First-principles data

[GGA-PBEsol] rhombohedral perovskite cesium germanium bromide (remark: doubtful): mean first-shell distance at the Br site = 2.616 angstrom